Computed values

RuRh4 intermetallic (C2/m), neutral Ru-on-Rh antisite, supercell of 30 atoms by HSE06 → DOS within ~0.4 eV of EF 0.902 states/eV per atom
scandium indium oxide ScInO3 (R3), neutral In vacancy (site 2 of 2), supercell of 40 atoms by DD-r2SCANH (remark: doubtful) → calculated widest band gap in the vicinity of the Fermi level 3.386 eV
RuCo5Al6 intermetallic (Cmmm), Ni-on-Co substitution (site 3 of 3), 20% Ni substitution by PBEsol+SOC → DOS within ~0.4 eV of EF 0.429 states/eV per atom
Cd5MgSeTe5 (Pm), As-on-Te substitution (site 1 of 5), 1 of 10 replaced by LDA (remark: doubtful: it includes the strain energy of another functional's geometry) → ΔE_sub 1.35 eV
TlO4Br (0 0 1) surface (Pnma), thickness t = 3.8 Å by sX-LDA → calculated energy band gap 5.16 eV
hafnium zirconium niobium nitride Hf2Zr2Nb3N7 (C2/m), (1 0 0) slab, thickness t = 9.9 Å by r2SCAN → average nearest-neighbour interatomic distance 2.131 angstrom, extent of the slab's atomic coordinates along the surface normal 9.171 angstrom, minimum atomic pair distance r_min 2.078 angstrom
MnFe2Pt2Ni5 (P4mm), Ga substituting for Ni (site 5 of 5), 10% Ga by PBEsol+DMFT → largest lasting magnetic moment of any d shell in the paramagnetic regime 3.272 μ_B, maximum instantaneous local moment of a d shell 3.489 μ_B
Ge3Si11 (Cm), neutral Si-on-Ge antisite (site 3 of 3), supercell of 28 atoms by LDA → calculated widest band gap in the vicinity of the Fermi level 0.467 eV, calculated energy gap between occupied and unoccupied states 0.467 eV
calcium lanthanum silver selenide CaLaAgSe3 (P2_1/m), neutral Ag vacancy, relative to the pure elements, supercell of 24 atoms by r2SCAN → formation enthalpy 0.91 eV
YScZnIn (F-43m), neutral In vacancy, 32-atom cell by r2SCAN → average nearest-neighbor outward relaxation at the defect site -0.143 angstrom, max. displacement of host atoms 0.393 angstrom
CuSi2P3 (Cc), Se-on-P substitution (site 2 of 3), 1 of 18 replaced by SevenNet-l3i5+D3(BJ) (machine-learned potential) → ΔE_sub 0.22 eV
ordered CdS0.625Te0.375 (Cm), neutral S vacancy (site 4 of 5), supercell of 32 atoms by HSE06 → calculated widest band gap in the vicinity of the Fermi level 1.156 eV, calculated energy gap between occupied and unoccupied states 1.156 eV
CdGa2HfO6 (P-3m1), (10-10) surface, 5.9 Å film by r2SCAN → E_vac − E_VBM 6.06 eV
Nb2Mo2Co3 intermetallic (P3m1) by r2SCAN → incompressibility 248 GPa
Y3CuAl3 intermetallic (P-1), Ga-on-Al substitution (next to 2 Al), 1 of 12 replaced by r2SCAN → DOS within ~0.4 eV of EF 0.721 states/eV per atom
GeSi2 (P2/m), neutral Si vacancy (next to 2 Ge and 2 Si), 48-atom supercell, Ge-rich conditions by r2SCAN+rVV10 → formation enthalpy 3.44 eV